MACE-MPA-0 (machine-learned potential) run on GaCo₂La in R3̄m, #166 (remark: doubtful: it relaxed to a cell whose proportions differ from the given one's by over 8%) finished: volume = 18.6 Å³ per atom
HSE12 run on GaAl₄PAs₄ in R3m, #160 finished: calculated band gap = 2.22 eV